DFT-PBE predicts that Cr6Fe16Si7 in Fm-3m, no. 225 has an E_f of -0.09 eV atom⁻¹. DFT-PBEsol predicts that C5Ti4W in R-3m, no. 166 has an E_f of -0.76 eV atom⁻¹. vdW-DF-cx gives O5WZr in Pmn2_1, no. 31 (remark: doubtful: it includes the strain energy of another functional's geometry) an E_f of -2.81 eV atom⁻¹. MACE-MPA-0+D3(BJ) (machine-learned potential) gives MgO6Sn2Zn in Cm, no. 8 an E_f of -2.00 eV atom⁻¹. DFT-PBEsol predicts that FePdPt2 in P4/mmm, no. 123 (remark: not the ground state) has an E_f of -0.15 eV atom⁻¹. PW91 gives Ag4Bi in Ccce, no. 68 (remark: doubtful: it includes the strain energy of another functional's geometry) an E_f of 0.12 eV atom⁻¹. WC gives Cs4HFCl2 in Cmmm an E_f of -1.90 eV atom⁻¹. DFT-PBE gives Mn2Si2Sr in P4mm, no. 99 an E_f of -0.06 eV atom⁻¹. MACE-MPA-0 (machine-learned potential) predicts that AgAlCu2 in R3m, no. 160 has an E_f of 0.03 eV atom⁻¹. PBE+U predicts that Ba5Mn5O14 in P-3m1, no. 164 has an E_f of -2.48 eV atom⁻¹. DFT-PBE predicts that N2NbRu2 in R3m, no. 160 (remark: doubtful: the cell's symmetry or starting geometry may have kept it from a lower structure) has an E_f of 0.19 eV atom⁻¹. DFT-PBEsol gives CoFe3Ni8 in Pmmm, no. 47 an E_f of -0.07 eV atom⁻¹.